{"formula": "CH3O adsorbed on Ni(111)", "xc": "rev-vdW-DF2", "shortest adsorbate-to-substrate O–Ni bond distance [angstrom]": 1.95, "d_C–H of the adsorbed species [angstrom]": 1.10, "d_C–O of the adsorbed species [angstrom]": 1.44}